Q: What does r²SCAN+rVV10 give for a 3-atom Cu cluster on Si(100)-(2×1), with one OH and one H on each dimer, and every OH on the same side of the row (lowest flat-lying form) (remark: an atom lies within the surface; the flat form isn't level)?
A: The shortest Cu-Cu distance within the cluster is 2.34 Å, the shortest distance to a surface H atom is 1.75 Å, the net Hirshfeld spin moment on the cluster is 0.0 μB and the adhesion energy against the free cluster frozen in this shape (positive if bound) is 4.17 eV.

Q: What does r²SCAN+rVV10 give for a 6-atom Cu cluster on α-cristobalite SiO2(101) with 4.9 F per nm² (lowest heaped or upright form)?
A: The shortest Cu-Cu distance within the cluster is 2.26 Å, the shortest distance to a surface O atom is 2.08 Å, the net Bader charge on the cluster is 0.13 e, the net Hirshfeld spin moment on the cluster is 0.0 μB and the adhesion energy against the free cluster frozen in this shape (positive if bound) is 0.92 eV.